HSE06 on r2SCAN geometries run on amorphous phase of InGaZnO4 (3 K/ps quench), In atom (bonded to 5 O at 2.07 to 2.17 Å), no defects, quench #7 (remark: such values missed their lab check, which had only other elements; a learned potential made the glass) finished: quadrupole coupling C_Q of ¹¹⁵In = -146 MHz